Computed values

* interstitial C near the interface of SiO2 on 4H-SiC(11-20), 1.3 Å into the amorphous SiO2 from interface 2, bonded to 1 C + 1 H + 1 O + 1 Si at charge +2, bonded to 1 O + 2 Si at charge -2: HSE (remark: one site in one model; this method missed its lab check) C1̄3 isotropic hyperfine constant (A_iso) on the maximum-spin atom, charge state -1 63.4 MHz